{"compound": "magnesium germanium nitride", "space_group": "P-6, No. 174", "method": "r²SCAN", "magnetic moment [μB/atom]": 0.00}
{"compound": "Ga2Se5", "space_group": "C2, No. 5", "method": "r2SCAN+rVV10", "magnetic moment [μB/atom]": 0.00}
{"compound": "zinc phosphorus triselenide", "space_group": "C2/m, No. 12", "method": "vdW-DF3-opt2", "magnetic moment [μB/atom]": 0.00}
{"compound": "GeAs2O7", "space_group": "P-1", "method": "r2SCAN+rVV10", "magnetic moment [μB/atom]": 0.00}
{"compound": "Rh2HfSn", "space_group": "I4/mmm, No. 139", "method": "r²SCAN", "magnetic moment [μB/atom]": 0.00}
{"compound": "RhBO3", "space_group": "P21/m", "method": "r²SCAN", "magnetic moment [μB/atom]": 0.00}
{"compound": "Ca2La2Mn2O9", "space_group": "P321, No. 150", "method": "HSE", "remark": "the magnetic order is undecided", "magnetic moment [μB/atom]": 0.13}
{"compound": "Sr2PbBi2Si3O12", "space_group": "P21/m, No. 11", "method": "r²SCAN", "magnetic moment [μB/atom]": 0.00}
{"compound": "SrC2-II", "space_group": "C2/c", "method": "r²SCAN", "magnetic moment [μB/atom]": 0.00}
{"compound": "CsErS2", "space_group": "P63/mmc, No. 194", "method": "r2SCAN+rVV10", "remark": "4f moments left out", "magnetic moment [μB/atom]": 0.00}
{"compound": "TlBi15O8F32", "space_group": "P1, No. 1", "method": "r2SCAN+rVV10", "magnetic moment [μB/atom]": 0.00}
{"compound": "RbAg2AsS4", "space_group": "P3121, No. 152", "method": "r2SCAN+rVV10", "magnetic moment [μB/atom]": 0.00}
{"compound": "VO[BO2F(OH)]", "space_group": "P212121, No. 19", "method": "r2SCAN+U+rVV10", "magnetic moment [μB/atom]": 0.00}
{"compound": "2H-CuAlO2", "space_group": "P63/mmc", "method": "HSE", "magnetic moment [μB/atom]": 0.00}
{"compound": "Ba2Sr2NiCu4Ga", "space_group": "P21/m, No. 11", "method": "r²SCAN", "magnetic moment [μB/atom]": 0.00}
{"compound": "Sr12Ge3SiO8", "space_group": "P42/nmc, No. 137", "method": "r²SCAN", "magnetic moment [μB/atom]": 0.00}